First-principles data

| formula | space group | case | theory | electronic DOS in a window of about ±0.4 eV centered on the Fermi energy [states/eV per atom] |
|---|---|---|---|---|
| hcp Fe | #194 | - | WC | 1.270 |
| V3Co | Pm-3n | Hf substituting for V, 1 in 24 | HSE06 hybrid DFT | 0.489 |